Compound; Space group; System; Functional; Remark; Result
HN(CH3)2 on Si-terminated hexagonal MoSi2(10-11); -; -; rev-vdW-DF2; this method missed its lab check on binding energies; "free energy of adsorption with harmonic vibrational contributions at 200 °C and 10 Pa 0.06 eV; free energy of adsorption with harmonic vibrational contributions at 300 °C and 10 Pa 0.32 eV; free energy of adsorption with harmonic vibrational contributions at 400 °C and 10 Pa 0.57 eV"
bare (101)-oriented anatase TiO2 substrate; -; ordered monolayer of the thiol C2H6S (R-SH → RS* + H*, R = ethyl, H* on a surface anion), 5.17 molecules per nm², 2 per cell; rev-vdW-DF2; "this kind of calculation missed its lab check; such changes were mostly too negative; protons moved, so the layer isn't quite the equation's product"; change in work function after coating, taken as the vacuum-level step with band bending neglected -1.38 eV
polar orthorhombic (Pca21) HfO2 with Be on 6.25% of the cation sites and compensating vacancies on 3.12% of the O sites; -; stress-free, one quasi-random Hf30Be2O62 cell, uniform polarization reversal with the polar and spacer layers swapping roles; DFT-PBEsol; not checked against measurements; "ΔE(reversed − initial), same dopant site occupancy 6.5 meV per formula unit; spontaneous polarization Ps (half the switched charge along c) 41.8 μC/cm2"
α-quartz silica; P3221, #154; substitutional B impurity at the Si site complexed with a substitutional C impurity at the O site, charge -1, spin 1, about C1 symmetry, nucleus: O with 2 Si at 1.60 to 1.63 Å, 2.78 Å from the atom with the most spin; hybrid DFT (HSE06); -; "a_iso(¹⁷O) -13.8 MHz; ¹⁷O anisotropic hfi parameter (A∥ − a)/2 -1.86 MHz; e²qQ/h for ¹⁷O -5.29 MHz; quadrupolar asymmetry parameter ηQ 0.16; integrated spin magnetization in the atom's Voronoi volume 0.031 electrons; Ns↑ − Ns↓ in the atom's PAW sphere 0.003 electrons"
As substituting for Si at the coincidence interface of Si-terminated CoSi2(111) with two sheets of graphene; -; one solute atom per 1.10 nm², matched at 3:7 surface cells, rotated by 10.9°, graphene strained by 0.1% and 0.1%; RPBE+D4; "not checked against measurements; an idealized interface, with no sites tried inside the graphene"; segregation energy at the most stable site, relative to a substitutional site in bulk CoSi2 (negative = favorable segregation) -1.45 eV
the gas-phase dissociation Fe(O2CH)2⁻ (rearranged) → Fe(O2CH)⁻ + O2CH; -; -; ωB97M-V//ωB97X-D3(BJ); not checked against measurements; dissociation energy at 0 K 5.20 eV
H interstitial in amorphous In-Ga-O (In:Ga = 1:2); -; mean over sites, Fermi level at the conduction band minimum, against ½H2; hybrid DFT (HSE06); "a learned potential made the glass; not checked against measurements"; "formation energy in charge state +1 -0.51 eV; formation energy E_form at net charge -1, using only hydride-type structures at net charge -1 0.99 eV"
gold; Fm-3m, #225; Au-site Pb at the (111) ISF; r2SCAN (VASP); -; relaxation volume far from the fault 10.1 Å³
clean GaN (10-10); -; neutral P atom on N's site, 1.32 nm² cell; r2SCAN+rVV10; this method missed its lab check; "E_seg (layer 6 → top layer), negative if favorable -2.25 eV; energy change on moving the atom from the sixth layer to the second layer -0.61 eV; segregation energy from the sixth atomic layer to the third atomic layer, negative if favourable -0.28 eV; ΔE(6→4), negative when favorable -0.06 eV"
aqueous HF/acetic acid etch step that breaks the Ge-Si bond of the SiGe model cluster GeH2(SiH3)-SiH3; -; 3 further explicit waters, etchant at 1 mol/L, its parts already together, direct path with no adduct; ωB97M-V/SMD//B3LYP-D4; "this method missed its lab check; ωB97M-V's barriers for Ge and SiGe are far above those from measured etch rates"; "ΔG‡ at 25 °C (maximum rise in G from the reactants or any prior minimum) 167.1 kJ mol⁻¹; base-10 logarithm of the per-bond Eyring rate in s⁻¹ at 25 °C and a pre-associated etchant concentration of 1 mol L⁻¹ -16.5"
hydroxylated ZrO2 (monoclinic) (001), 7.5 bridging OH/nm^2; -; "reaction O-H* + O-HfCl3* → (O)2HfCl2* + HCl (later ligand exchange; following O-H* + HfCl4 → O-HfCl3* + HCl; the grafted Hf is bonded to two O and one OH of the surface), 1.07 nm² cell"; r2SCAN+rVV10; "this method missed its lab check on barriers; a lower path may exist; the saddle may be that of another motion"; "activation energy Ea 1.99 eV; reverse barrier from the adsorbed products 0.14 eV; overall energy barrier including desorption (largest rise from any state to a later one) 2.34 eV"
isolated neutral Ni–Re atom pair; -; lowest electronic state found, relative to the separate atoms; scalar-relativistic LDA; "not checked against measurements; lacks spin-orbit coupling, which matters here"; "energy relative to the separated atoms at R = 1.6 Å 2.072 eV; energy relative to the separated atoms at R = 1.8 Å -2.464 eV; energy relative to the separated atoms at R = 2 Å -3.822 eV"